DFT results

Ca3HfPd4 [P4/mmm], Ti substituting for Hf, 1 in 4 by DFT-HSE06 => density of states N(E) averaged over approximately EF ± 0.4 eV 0.415 states/eV per atom
1T-niobium disulfide, N_S defect, 1 in 18 by r2SCAN+D3(BJ) => density of states N(E) averaged over approximately EF ± 0.4 eV 0.422 states/eV per atom